| Crystal | Case | Theory | Remark | Result |
|---|---|---|---|---|
| HCO* on Mo(110) at an acac precoverage of 2.3 nm⁻² | 1.75 nm² cell, acac: acetylacetonate | rev-vdW-DF2 | the layer rearranges into a higher form than its reference, and a lower one may exist; the layer has a lower arrangement that the search missed | minimum bond length from adsorbed-species carbon to surface molybdenum 2.12 Å; minimum bond length from adsorbed-species oxygen to surface molybdenum 2.11 Å; intramolecular C–H bond length of the adsorbed species 1.10 Å; intramolecular C–O bond length of the adsorbed species 1.41 Å |
| CHC–MoSi2(110) adsorption system (tetragonal substrate, molybdenum/silicon surface termination) | - | rev-vdW-DF2 | - | minimum bond length from adsorbed-species carbon to surface molybdenum 1.98 Å; minimum bond length from adsorbed-species carbon to surface silicon 2.11 Å; intra-adsorbate C–C bond length 1.41 Å; intramolecular C–H bond length of the adsorbed species 1.10 Å |